First-principles data

| Crystal | Space group | System | Functional | Result |
|---|---|---|---|---|
| VPd2Au2 | I4/mmm | (110) surface, 7.8 Å film | r2SCAN+SOC | workfunction 4.90 eV |
| FeRh2Al3 intermetallic | P4/mmm, tetragonal | - | SevenNet-0 (machine-learned potential) | E_f -0.88 eV/atom |